Simulation summary

wurtzite GaN in P63mc, No. 186, Fe replacing Ga adjacent to S replacing N, charge 0, spin 2, about Cs symmetry, nucleus: S with 3 Ga at 2.23 to 2.24 Å and 1 Fe at 2.29 Å, part of the defect, 2.29 Å from the atom with the most spin / PBEsol on HSE06 geometries / quadrupole coupling constant (QCC) eQV_zz/h for sulfur-33: 4.81 MHz / atomic spin population (Voronoi partitioning): 0.080 electrons